First-principles data

Crystal, Space group, Case, Theory, Remark, Result
F on N's site with added H near the interface of SiO2 on the polar faces of GaN, -, "3.2 Å into the GaN from interface 1, the Ga face, (0001), of GaN against SiO2", HSE06, one site in one model; an unsure charge correction; its depth differs with its charge; not checked against measurements, "binding energy of H in the p-type limit (EF at the GaN VBM, free-atom reference, positive if bound) 3.13 eV"
β-Ga2O3, C2/m, "Be on Ga's site next to Zr on Ga's site, charge +1, spin 1/2, on the Ga site with 4 O at a mean 1.84 Å and the Ga site with 6 O at a mean 2.00 Å, about C1 symmetry, nucleus: O with 1 Be at 1.60 Å and 2 Ga at 1.83 to 1.94 Å, 2.66 Å from the atom with the most spin", r²SCAN on HSE06 geometries, -, quadrupolar coupling constant χ of oxygen-17 5.04 MHz; integrated spin magnetization in the atom's Voronoi volume 0.044 electrons
N dangling bond bonded to three Ga in the Al₂O₃/GaN(0001) interfacial region, -, "1.1 Å into the GaN from interface 2, the N face, (000-1), of GaN against Al2O3, total charge 0, reaction: N• + H2 → N-H + H", RPBE, one path at one site in one model; not checked against measurements, "ΔE(∞), reactants and products each at infinite separation 0.02 eV"
Mo, Im3̄m, "P atom adsorption on the (110) surface, unreconstructed, with the step along [1-11], on the vicinal (5 4 -1) surface with terraces 11.5 Å wide, one P per 8.1 Å of step, with P at the step, bonded to 2 Mo of the step's foot, 1 Mo of the terrace and 1 Mo of the step's edge", PBEsol, -, "z − z(unrelaxed step edge) -0.38 Å; signed horizontal distance from the ideal, unrelaxed step edge (downhill positive) 2.33 Å; nearest P–Mo separation 2.46 Å"
"gallium zinc oxide (amorphous, 5 Ga per 1 Zn)", -, nearest metal to an H on metal at an O vacancy holding two H (charge 0), HSE06 on r²SCAN geometries, such values missed their lab check; a learned potential made the glass; some sites include a lasting rearrangement of the glass, "mean ⁷¹Ga NQCC magnitude C_Q, averaged over the 6 sites bonded to 4 O and 1 H 19.7 MHz"
porous OSG (SiCOH) network of composition Si₂₇C₁₈O₄₅H₅₄ with three Si atoms for every two methyl groups, -, "reaction Si-CH3 + HBr → Si-Br + CH4 of one molecule with one Si-CH3 bond, at one 1.84 Å bond picked as typical, with the attacked Si bonded to 3 O and 1 C, and the leaving C to 3 H and 1 Si at angles of 110°, 111° and 112° to the bond", PBE0-D3(BJ) on r²SCAN+rVV10 geometries, "barely checked against measurements; the glass is a bond-switching model; probably about 0.2 eV too low, to judge by coupled cluster on molecules", energy of the transition state with respect to the separated reactants (free molecule and glass) 1.53 eV; E_act with respect to the molecule's most favorable state next to the bond 1.95 eV
amorphous In-Ga-Zn-O (In:Ga:Zn = 1:2:1), -, "Ga atom (bonded to 5 O; 2.99 Å from the defect) at interstitial H (charge -1; as a hydroxyl; nearest metals In at 2.6 Å, In at 2.6 Å, Ga at 2.7 Å, Ga at 2.8 Å and Ga at 3.0 Å)", LAK on r²SCAN geometries, "such values missed their lab check; a learned potential made the glass; metals trap two of the electrons, and in HSE06 such forms are almost never as stable as charge +1; includes a lasting rearrangement of the glass", ⁷¹Ga QCC (C_Q) 4.8 MHz
O_i near the a-Al₂O₃/a-SiO₂ interface, -, "0.1 Å into the amorphous SiO2 from interface 2, bonded to 1 Al + 1 O at charge +1, bonded to 3 Al at charge -2", TASK, one site in one model; not converged with the cell's size; the same calculation in HSE06 missed its lab check, (+1/0) charge transition level above the a-Al₂O₃ VBM 0.85 eV
diffusion of subsurface O toward the Si-terminated Mo₃Si(110) surface, -, "1.5 O atoms/nm², from its most stable site 2.15 to 4.3 Å deep to that up to 2.15 Å deep", r²SCAN+rVV10 on rescaled rev-vdW-DF2 geometries, "not checked against measurements; not the effective barrier, as the route passes a lower minimum that would trap the atom", "saddle-point energy relative to the initial site, ZPE not included 0.54 eV"
gaseous Si(OMe)3(Me-amd), -, "name: (N,N'-dimethylacetamidinato)trimethoxysilane", binary-encounter-Bethe (BEB) theory on G0W0 levels//ωB97X-D3(BJ), not checked against measurements, total electron-impact ionization cross section at 10 eV 0.334 Å²; total electron-impact ionization cross section at 12 eV 1.34 Å²; total electron-impact ionization cross section at 15 eV 4.06 Å²; total electron-impact ionization cross section at 20 eV 11.0 Å²; total electron-impact ionization cross section at 30 eV 21.6 Å²; total electron-impact ionization cross section at 50 eV 30.8 Å²
AlN, -, "Pd_Al center, charge 0, spin 3/2, about C3v symmetry, nucleus: Pd with 4 N at 2.08 to 2.10 Å, part of the defect and with the most spin", r²SCAN on HSE06 geometries, -, integrated spin magnetization in the atom's Voronoi volume 1.372 electrons
an extra F atom in amorphous Ti35Al15N50, -, "in one cell, at the highest saddle of the easiest endless path, with nearby atoms Al 1.82, Ti 2.06, Ti 2.26, Ti 2.30, Ti 2.49, Ti 2.60 Å away, without zero-point energy", RPBE on rescaled r²SCAN geometries, "not checked against measurements; a most stable site has a host atom moved to another place, and a lower one may have been missed; for H in metallic glasses such barriers are mostly above the measured ones; a learned potential made the glass", energy barrier to diffusion E_diff 3.63 eV
NiSi₂, Fm3̄m, "Fe_Si center, rich limits set by the pure elements or spontaneous vacancies, ignoring other compounds", optB86b-vdW on r²SCAN geometries, not checked against measurements, dissolution energy of Fe from bulk Fe (Ni-rich) -0.28 eV; dissolution energy of Fe from bulk Fe (Si-rich) 0.21 eV
alpha-quartz GeO₂, -, "(N_O–Hf_Ge) defect complex, charge +1, spin 1, about C1 symmetry, nucleus: O with 2 Ge at 1.73 to 1.74 Å, 2.7 Å from the atom with the most spin", HSE06, -, p-projected spin magnetization within the atom's PAW sphere 0.020 electrons
"Cl-covered Cu(111) (9.1 Cl nm⁻², added to the bare surface)", -, "one impact of a neutral 15 eV Ar atom, incident along the normal, aimed at a point 0.1 Å from the middle of the widest gap between the top atoms, on a line that passes 0.09 Å from Cu 0.5 Å below the top and 1.39 Å from Cu 2.5 Å below the top, slab at 0 K, depths below the host's highest atom, negative above it", r²SCAN molecular dynamics, "one trajectory, not a mean", nearest-neighbor distance of the projectile at t = 1.3 fs 3.74 Å; nearest-neighbor distance of the projectile at t = 8.9 fs 3.36 Å; nearest-neighbor distance of the projectile at t = 16.6 fs 2.71 Å; nearest-neighbor distance of the projectile at t = 24.3 fs 2.06 Å; nearest-neighbor distance of the projectile at t = 34.9 fs 1.49 Å; nearest-neighbor distance of the projectile at t = 60.2 fs 3.02 Å
β-Si₃N₄(0001) with 6.0 NH₂/nm² and 6.0 NH/nm², -, "band of the antisymmetric N-H stretch of weakly hydrogen-bonded NH2 bonded to Si (one mode per cell) at the reacting site after the step N-H* + Si(nPr)(OMe)3 → N-Si(nPr)(OMe)2* + MeOH, 1.5 nm² cell", rev-vdW-DF2, the product may have lower forms, average length of the stretching bonds 1.021 Å
aqueous cleavage of the Si-O bond of Si(CH3)2-O in the ring Si(CH3)2O(SiH2O) (a cluster model of a low-k organosilicate) by water (helped by H3PO4), -, "3 further explicit waters, etchant at 1 mol/L, associative path", ωB97M-V/C-PCM//B3LYP-D4, this method missed its lab check; the change with temperature is unreliable, decadic logarithm of the Eyring–Polanyi rate per bond in s⁻¹ at 80 °C with etchant at 1 mol dm⁻³ 2.9; decadic logarithm of the Eyring–Polanyi rate per bond in s⁻¹ at 160 °C with etchant at 1 mol dm⁻³ 2.9
"surface reaction SiI₂CH₂CHCH₂_ads → SiICH₂CHCH₂_ads + I_ads on CoSi₂(110), Co/Si termination", -, -, rev-vdW-DF2, this method missed its lab check, "intrinsic activation energy of the surface step, from the adsorbed reactant 0.08 eV"
"indium gallium oxide (amorphous, 1 In per 1 Ga)", -, "Ga atom (bonded to 4 O; 3.57 Å from the defect) at an O vacancy (charge 0; the missing O was bonded to 1 In and 2 Ga; nearest metals Ga at 1.5 Å, In at 1.6 Å, Ga at 2.6 Å, Ga at 3.3 Å and In at 3.4 Å)", LAK on r²SCAN geometries, such values missed their lab check; a learned potential made the glass, ⁷¹Ga QCC (C_Q) -20.3 MHz
amorphous In-Ga-Zn-O (In:Ga:Zn = 1:1:2), -, "O atom (bonded to 3 In and 1 Ga; to 3 In and 1 Zn without the defect; 3.61 Å from the defect) at an O vacancy holding one H (charge -1; as H on metal; the missing O was bonded to 1 In, 1 Ga and 2 Zn; nearest metals In at 1.7 Å, Zn at 2.1 Å, Zn at 2.2 Å, Ga at 2.6 Å and Ga at 3.5 Å)", r2SCAN, "not checked against measurements; a learned potential made the glass; metals trap two of the electrons, and in HSE06 such forms are almost never as stable as charge +1; without the cell's charged background, about 0.2 eV higher per unit of positive charge; with the core hole its sign may differ", "initial-state O 1s binding energy relative to the average for oxygen in the defect-free film -0.05 eV; O 1s binding energy shift in the initial-state approximation, relative to the same atom without the defect -0.29 eV"
bare Co(0001), -, "C atom (bonded to N and 2 C, and to Co of the surface) of intact adsorbed benzotriazole, coverage 1.19 per nm²", r²SCAN on r²SCAN+rVV10 geometries, -, "ground-state partial charge on C from Bader analysis 0.26 e; Bader charge on C in the core-hole state, including the charge of the hole -0.88 e; extra electrons in the adsorbate's Bader volumes with the core hole relative to the ground state (overestimate of charge transfer) 0.89"
low-cristobalite SiO₂(101) (single-silanol coverage: 4.9 nm⁻²), -, "band of the antisymmetric Hf-Cl stretch of Cl bonded to Hf (one mode per cell) at the reacting site after the step Hf-O-H* + HfCl4 → Hf-O-HfCl3* + HCl (earlier: HfCl4 binds at O-H and loses Cl as HCl, then H2O replaces the grafted group's Cl with OH, releasing HCl (three times)), 1.6 nm² cell", r²SCAN+rVV10, "not checked against measurements; the product may have lower forms; less sure, as it couples to atoms that were held", IR intensity per cell with the field normal to the surface 0.3 km/mol
"indium zinc oxide (amorphous, 2 In per 1 Zn)", -, "In atom (bonded to 5 O; 3.04 Å from the defect) at interstitial H (charge +1; as a hydroxyl; nearest metals In at 2.5 Å, In at 2.6 Å, Zn at 2.7 Å, In at 2.8 Å and Zn at 2.9 Å)", HSE06 on r²SCAN geometries, "such values missed their lab check, which had only other elements; a learned potential made the glass; the sign means little, as η is near 1", C_Q(¹¹⁵In) -120 MHz
SiH₂I₂ on clean Ti(0001), -, "coverage 0.84 per nm², reacted: split into SiH (on Ti), H (on Ti) and 2 × I (on Ti), 1 Si-H and 2 I-Si bonds opened", rev-vdW-DF2, the same calculation in r2SCAN+rVV10 missed its lab check; the program warned about an electronic state, "reaction energy for chemisorption from the gas, with reaction at the surface (negative = exothermic) -6.86 eV"
Sc on Hf's site in a stack of monoclinic HfO2(010) between Mo(110) electrodes with 5.6 more O per nm², -, "3.2 Å from the electrode's outer plane at interface 1, in the monoclinic HfO2, at a site bonded to 7 O, 9.4×10¹³ per cm²", HSE06, one site in one model; a hybrid's energy for a metal is a doubtful reference; not checked against measurements, formation energy at the electrode Fermi energy with respect to hexagonal close-packed Sc and Hf -0.21 eV
"bare, unpassivated (110) In₀.₅Ga₀.₅As", -, "Cl atom (in ClH2Si; bonded to Si) of reacted SiH2Cl2 (split into ClH2Si (on As) and Cl (on Ga)), coverage 0.69 per nm²", HSE06 ΔSCF on r²SCAN+rVV10 geometries, not checked against measurements; the alloy is an ordered stand-in; other products may be lower, chemical shift ΔEb of the chlorine 2p3/2 binding energy relative to chlorine bonded to silicon in SiH₂Cl₂ vapour -1.61 eV
Ge dangling bond (backed by two Si and one Ge) with N in place of the Ge near the interface of SiO2 on relaxed Si0.5Ge0.5(001), -, 1.4 Å into the Si0.5Ge0.5 from interface 1, HSE06, one site in one model; this method missed its lab check, "isotropic part of the 73Ge hyperfine tensor at the atom with the largest spin, charge state +1 -126.6 MHz"
gaseous GaBr2I, -, name: dibromoiodogallium, binary-encounter-Bethe (BEB) theory on G0W0 levels//ωB97X-D3(BJ), not checked against measurements, "electron-impact ionization rate constant (Maxwellian EEDF, Te = 2 eV) 5.6e-16 m³/s; electron-impact ionization rate constant (Maxwellian EEDF, Te = 3 eV) 4.7e-15 m³/s; electron-impact ionization rate constant (Maxwellian EEDF, Te = 5 eV) 2.9e-14 m³/s; electron-impact ionization rate constant (Maxwellian EEDF, Te = 10 eV) 1.3e-13 m³/s"
excess sulfur atom in a-Ta₄N₅, -, "in one cell, at the most stable site, with nearby atoms Ta 2.38, Ta 2.46, Ta 2.53, Ta 2.90 Å away", r2SCAN, "a most stable site has a host atom moved to another place, and a lower one may have been missed; a learned potential made the glass", Bader charge on S -1.03 e; est. partial vol. of S 14.6 Å³; largest displacement of any host atom (here N) 2.10 Å
zinc-blende BAs, -, "(Hᵢ–Be_B) defect complex, charge 0, Cs symmetry, local vibrational mode: the 3rd highest of 5", PBEsol at r²SCAN's lattice, may lie within the host's longitudinal optical band, harmonic wavenumber for a supercell of 64 lattice sites with single-k-point sampling 738 cm⁻¹
"gallium zinc oxide (amorphous, 1 Ga per 2 Zn)", -, "Zn atom (bonded to 4 O; 3.72 Å from the defect) at interstitial H (charge -1; as H on metal; nearest metals Zn at 1.6 Å, Zn at 1.6 Å, Ga at 3.0 Å, Zn at 3.5 Å and Zn at 3.6 Å)", r2SCAN, such values missed their lab check; a learned potential made the glass; usually not the lowest form at this charge; includes a lasting rearrangement of the glass, ⁶⁷Zn quadrupolar coupling constant C_Q 16.2 MHz; asymmetry ηQ of the quadrupole coupling tensor 0.79
amorphous In-Ga-Zn oxide (In:Ga:Zn = 1:3:2), -, "Ga atom (bonded to 4 O; 3.58 Å from the defect) at interstitial H (charge -1; as a hydroxyl; nearest metals Zn at 2.7 Å, Ga at 2.7 Å, Ga at 2.9 Å, In at 2.9 Å and Ga at 3.2 Å)", LAK on r²SCAN geometries, "such values missed their lab check; a learned potential made the glass; metals trap two of the electrons, and in HSE06 such forms are almost never as stable as charge +1", ⁷¹Ga QCC (C_Q) 23.5 MHz